tetragonal BiCaO₂I [I4mm, No. 107], on the lattice of PbBiO2I by PBEsol → median energy of optical transitions 5.577 eV
tetragonal AgLuF₄ [P4/mmm, No. 123] by r2SCAN → median energy of optical transitions 12.22 eV
tetragonal InSb₂O₄Br [P4/mmm, No. 123] by HSE06+BSE → median energy of optical transitions 5.491 eV
orthorhombic Be₄Te₃O [Amm2, No. 38] by mBJ (remark: doubtful: so small a gap may close between the k-points) → median energy of optical transitions 5.735 eV
BaHfIrAl [F-43m] by HSE06+BSE → median energy of optical transitions 2.103 eV
rhombohedral BiGaTe₂ [R-3m, No. 166] by r2SCAN → median energy of optical transitions 1.363 eV
trigonal PbSrLi₂P₂ [P-3m1, No. 164] by HSE06+BSE → median energy of optical transitions 2.663 eV
tetragonal AgYF₄ [P4/mmm, No. 123], on the lattice of LaAgF4 by r2SCAN → median energy of optical transitions 11.16 eV
BiTaO4 [C2] by r2SCAN → median energy of optical transitions 6.418 eV
tetragonal Lu₂Sr₃O₅Te [P4/mmm, No. 123], on the lattice of Sr3Sc2O5Te by PBEsol → median energy of optical transitions 6.412 eV
tetragonal Pb₂MgS₂Se [I4/mmm, No. 139] by HSE06+BSE → median energy of optical transitions 3.470 eV
cubic LaSeCl [F-43m, No. 216] by TASK → median energy of optical transitions 7.332 eV
tetragonal InRbF₂Cl₂ [P4/mmm, No. 123], on the lattice of CsInF2Cl2 by TM → median energy of optical transitions 10.00 eV
orthorhombic Be₂TeO [Cmmm, No. 65] by GW (G0W0@r2SCAN) → median energy of optical transitions 7.276 eV
CsKMgSe2 [I-4m2] by AM05 → median energy of optical transitions 4.900 eV
cubic TiK₂TeO₆ [Fm-3m, No. 225] by PBEsol (remark: doubtful: two programs disagree under PBEsol) → median energy of optical transitions 5.575 eV
Ba2HfS4 [I4/mmm] by HLE16 → median energy of optical transitions 5.412 eV
rhombohedral Al₂CuNaO₄ [R-3m, No. 166], 1 + 1 superlattice by HSE06 → median energy of optical transitions 13.48 eV
delafossite CuYO₂ [R-3m, No. 166] by PBEsol → median energy of optical transitions 6.112 eV
tetragonal potassium peroxide (KO) [P4₂/mnm, No. 136] by r2SCAN (remark: doubtful: it relaxed to a cell whose proportions differ from the given one's by over 8%) → median energy of optical transitions 10.07 eV
cubic YSeCl [F-43m, No. 216] by G0W0+BSE → median energy of optical transitions 5.700 eV
tetragonal InCsF₂Cl₂ [P4/mmm, No. 123] by HSE06+BSE → median energy of optical transitions 9.156 eV
cubic IrNaRb₂O₆ [Fm-3m, No. 225] by MS0 → median energy of optical transitions 2.020 eV
tetragonal BaKSb [P4/nmm, No. 129] by mBJ → median energy of optical transitions 3.698 eV
1T-tin diselenide [P-3m1, No. 164] by r2SCAN+D3(BJ) → median energy of optical transitions 4.515 eV
hexagonal AuNaF₂ [P6₃/mmc, No. 194], on the lattice of NaAgF2 by TASK → median energy of optical transitions 7.631 eV
rhombohedral copper aluminum oxide (CuAlO₂) [R-3m, No. 166] by r2SCAN → median energy of optical transitions 7.958 eV
cubic Pb₆SiO₈ [F-43m, No. 216], on the lattice of Sn6SiO8 by r2SCAN → median energy of optical transitions 5.743 eV
cubic rubidium hexafluorotitanate (Rb₂TiF₆) [Fm-3m, No. 225], on the lattice of Cs2TiF6 by r2SCAN → median energy of optical transitions 11.97 eV
tetragonal GaSb₂O₄Br [P4/mmm, No. 123] by HSE06+BSE → median energy of optical transitions 5.538 eV
tetragonal P₃O₄Br [P4/mmm, No. 123] by mTASK → median energy of optical transitions 4.468 eV
cubic LiRbO [F-43m, No. 216] by PBEsol → median energy of optical transitions 6.267 eV